DFT results

compound	space group	case	theory	m_e* [m_0]
cesium lead iodide CsPbI3	I4/mcm	+2.4% strain applied along the [100] axis	rSCAN	0.19
HfSi2O6	C222	-	GGA-PBE	0.57
silver aluminum gallium selenide Ag2AlGaSe4	I-4	-	GGA-PBEsol	0.08
magnesium cadmium telluride MgCd2Te3	Imm2	-	GGA-PBEsol	0.10